BaSb2Te4 (Pnma, no. 62) | HSEsol | calculated band gap: 0.56 eV
B1 ScN | r2SCAN | magnetic moment: 0.00 Bohr magnetons per atom
CoPd7S2 (P1), (01-1) surface | r2SCAN | surface energy σ: 1.21 J/m²
1T-NbS2 (P-3m1, no. 164) | optB86b-vdW | volumetric mass density: 4.57 g/cc | decomposition energy (negative if stable): 35 meV/atom | density of states at the Fermi energy: 0.59 per eV per atom [observed: NbS2 (rhombohedral, R3m): density = 4.4 g/cm³ (298 K)]
Co2NiPt (Cmcm, no. 63) | r2SCAN | B0: 228 GPa
CdZn2TeSe2 (Cc) | r2SCAN+rVV10 | volumetric mass density: 5.60 g/cc | decomposition energy (negative if stable): 32 meV/atom | atomisation energy per atom: 2.79 eV per atom
Mn6CoGe (Amm2) | r2SCAN | rigidity modulus: 50 GPa | E: 128 GPa
CrV2O6 (Pc, no. 7) | r2SCAN+U | rigidity modulus: 76 GPa | E: 199 GPa